crystal  case  functional  remark  F binding energy relative to interstitial F 4.0 Å into a-HfO2, positive if bound, EF at the VBM of a-InGa3Zn2O8 [eV]
O vacancy with added F near the amorphous HfO2/amorphous InGa3Zn2O8 interface  z = 0.1 Å into amorphous HfO2, with z = 0 at interface 2  HSE06  one site in one model; the defect moves or rebonds away from this site; a lower structure may be missing; not checked against measurements  0.17